compound	symmetry	theory	remark	E$_{mix}$ (ref. V$_5$Cr and Nb$_5$Cr, both Cmmm) [meV atom⁻¹]
CrV$_2$Nb$_3$	No. 65	r2SCAN	doubtful: the cell and its end members may not have kept one structure	30.90